Simulation summary

Within HISS, GaAlNP (110) (space group Pmc2_1, #26) (15.2 Å film) is found to have a calculated direct band gap of 2.283 eV.